Formula  Space group  Case  Functional  Result
Nb4Cu3  P6/mmm  -  r²SCAN  density 8.78 g/cm^3; formation energy ΔEcp relative to the most competing phases 29 meV/atom; atomization energy per atom 5.31 eV atom⁻¹; total DOS at the Fermi energy 0.83 per eV per atom
Si2BP  I-42d  (112) surface plane  r²SCAN+rVV10  E_surf 1.83 J/m^2